First-principles data

Pnma PtSi (100)/I4mm Pb₂ZrTiO₆ (110) [perovskite (100)]; r²SCAN+rVV10; closest atomic contact across the interface 1.67 Å; interface dipole (ID) 1.90 eV